Sc on Al's site next to interstitial N in wurtzite AlN [P63mc] (charge +1, spin 1, about Cs symmetry) was studied in DD-PBE0 on HSE06 geometries, where its summed spin population Σρ(Al) equals 0.12 electrons, its summed spin population Σρ(N) equals 1.82 electrons and its summed spin population Σρ(Sc) equals 0.06 electrons.
The complex formed by a hydrogen interstitial defect and calcium replacing aluminum in alpha-aluminum oxide (q = +1, S = 1/2, approximately C1 symmetry) was studied in PBEsol on HSE06 geometries, where its summed spin population Σρ(Al) equals -0.01 electrons, its summed spin population Σρ(Ca) equals 0.02 electrons, its summed spin population Σρ(H) equals 0.00 electrons and its summed spin population Σρ(O) equals 0.99 electrons.